When Al substituting for Si (site 3 of 5) in W3Mo2Si10 (C2/m) (10% Al) is calculated with SCAN, the D(E) averaged from about 0.4 eV below to about 0.4 eV above EF is 0.196 states/eV per atom.

When fluorine at the hydrogen position in tetragonal MoH (#131) (doped with 6.25% fluorine) is calculated with DFT-PBE, the D(E) averaged from about 0.4 eV below to about 0.4 eV above EF is 0.585 states/eV per atom.

When palladium at the copper position (site 2 of 2) in hexagonal BaCu (#194) (doped with 25% palladium) is calculated with DFT-r2SCAN (remark: doubtful: the average over energy may be far from the value at the Fermi level itself, and can even change the other way), the D(E) averaged from about 0.4 eV below to about 0.4 eV above EF is 0.728 states/eV per atom.

When orthorhombic Zn3Ag5 (#38) is calculated with vdW-DF-C09, the D(E) averaged from about 0.4 eV below to about 0.4 eV above EF is 0.265 states/eV per atom.

We ran DFT-PBE on gallium at the silicon position (site 1 of 4) in monoclinic IrPt3Si4 (#6) (doped with 25% gallium) and found that its D(E) averaged from about 0.4 eV below to about 0.4 eV above EF is 0.199 states/eV per atom.

When L12 YPt3 (Pm-3m) is calculated with DFT-r2SCAN (remark: doubtful), the D(E) averaged from about 0.4 eV below to about 0.4 eV above EF is 0.582 states/eV per atom.

We ran DFT-PBEsol on HfTi3C3N (R3m) and found that its D(E) averaged from about 0.4 eV below to about 0.4 eV above EF is 0.187 states/eV per atom.

We ran rev-vdW-DF2 on Ge substituting for Al in NiAl2 (I4/mmm) (1 in 18) and found that its D(E) averaged from about 0.4 eV below to about 0.4 eV above EF is 0.287 states/eV per atom.

When Ti substituting for Hf in MgHfB4 (Pmmm) (12.5% Ti) is calculated with DFT-PBEsol, the D(E) averaged from about 0.4 eV below to about 0.4 eV above EF is 0.219 states/eV per atom.

When gallium at the boron position in tetragonal dinickel boride (Ni2B) (#140) (doped with 25% gallium) is calculated with rSCAN, the D(E) averaged from about 0.4 eV below to about 0.4 eV above EF is 0.670 states/eV per atom.

When neutral thorium on the aluminum site in hexagonal ThAl3 (#194) (24-atom simulation cell) is calculated with DFT-r2SCAN, the D(E) averaged from about 0.4 eV below to about 0.4 eV above EF is 0.517 states/eV per atom.

We ran DFT-PBEsol on orthorhombic platinum digermanide (PtGe2) (#58) and found that its D(E) averaged from about 0.4 eV below to about 0.4 eV above EF is 0.371 states/eV per atom.

When monoclinic HfTiGeSi3 (#5) is calculated with DFT-r2SCAN, the D(E) averaged from about 0.4 eV below to about 0.4 eV above EF is 0.316 states/eV per atom.

We ran AM05 on a neutral molybdenum vacancy in trigonal molybdenum phosphide (MoP) (#156) (+1.2% biaxial strain in the (0001) plane, 36-atom supercell) and found that its D(E) averaged from about 0.4 eV below to about 0.4 eV above EF is 0.415 states/eV per atom.

We ran DFT-PBE on rhombohedral HfTi3N4 (#166) and found that its D(E) averaged from about 0.4 eV below to about 0.4 eV above EF is 0.380 states/eV per atom.

We ran DFT (LDA) on a neutral C vacancy in Ti2CN (P4/mmm) (32-atom cell) and found that its D(E) averaged from about 0.4 eV below to about 0.4 eV above EF is 0.332 states/eV per atom.

We ran DFT (LDA) on MoSeTe (Pm) and found that its D(E) averaged from about 0.4 eV below to about 0.4 eV above EF is 0.358 states/eV per atom.

We ran DFT-PBEsol on indium at the iridium position in tetragonal RuIrSi2 (#123) (1/8 substitution) and found that its D(E) averaged from about 0.4 eV below to about 0.4 eV above EF is 0.659 states/eV per atom.

When WSn3S8 (R-3m) is calculated with PW91, the D(E) averaged from about 0.4 eV below to about 0.4 eV above EF is 0.400 states/eV per atom.

We ran DFT-PBE on monoclinic ZrTi3Si4 (#6) (at a (100) biaxial strain of -2.4%, indices referred to the ordered structure's axes) and found that its D(E) averaged from about 0.4 eV below to about 0.4 eV above EF is 0.386 states/eV per atom.

We ran DFT (LDA) on nitrogen at the oxygen position (next to 1 Ta and 2 W) in orthorhombic TaWO4 (#65) (doped with 6.25% nitrogen) (remark: doubtful: the cells may differ in a second way, such as a distortion that only some of them made, so their differences needn't come from the stated change) and found that its D(E) averaged from about 0.4 eV below to about 0.4 eV above EF is 0.361 states/eV per atom.

We ran DFT (LDA) on orthorhombic Ti3Ni3Cd2Si (#38) and found that its D(E) averaged from about 0.4 eV below to about 0.4 eV above EF is 0.779 states/eV per atom.

We ran PBE+D3(BJ) on As substituting for Te (site 1 of 2) in Zr2SSeTe2 (P3m1) (1 in 8) and found that its D(E) averaged from about 0.4 eV below to about 0.4 eV above EF is 0.394 states/eV per atom.

We ran DFT-PBEsol on tin at the arsenic position in rock-salt lanthanum arsenide (doped with 12.5% tin) (remark: doubtful) and found that its D(E) averaged from about 0.4 eV below to about 0.4 eV above EF is 0.357 states/eV per atom.

When cubic Sc4AlCu3 (#229) is calculated with DFT-PBE, the D(E) averaged from about 0.4 eV below to about 0.4 eV above EF is 0.826 states/eV per atom and the ΔE_mix vs. Pm-3m ScCu and Pm-3m ScAl is 17.87 meV atom⁻¹.

When bromine at the sulfur position (next to 1 Mo and 2 Nb) in orthorhombic NbWMo2S8 (#25) (1/16 substitution) is calculated with vdW-DF-C09, the D(E) averaged from about 0.4 eV below to about 0.4 eV above EF is 0.196 states/eV per atom.

We ran DFT-PBE on copper at the palladium position in tetragonal PtPdSi (#119) (1/8 substitution) and found that its D(E) averaged from about 0.4 eV below to about 0.4 eV above EF is 0.416 states/eV per atom.

We ran r2SCAN+rVV10 on tetragonal YCoGa5 (#123) and found that its D(E) averaged from about 0.4 eV below to about 0.4 eV above EF is 0.287 states/eV per atom.

We ran SCAN on orthorhombic CuSn4 (#68) and found that its D(E) averaged from about 0.4 eV below to about 0.4 eV above EF is 0.401 states/eV per atom.

We ran DFT-PBEsol on carbon at the nitrogen position in orthorhombic HfAlN (#31) (doped with 25% carbon) and found that its D(E) averaged from about 0.4 eV below to about 0.4 eV above EF is 0.182 states/eV per atom.

When nitrogen at the oxygen position in orthorhombic lithium superoxide (1/16 substitution) is calculated with DFT-PBE (remark: doubtful), the D(E) averaged from about 0.4 eV below to about 0.4 eV above EF is 0.483 states/eV per atom.

We ran AM05 on neutral interstitial carbon in tetragonal Co3NiSi8 (#139) (24-atom simulation cell) and found that its D(E) averaged from about 0.4 eV below to about 0.4 eV above EF is 0.197 states/eV per atom.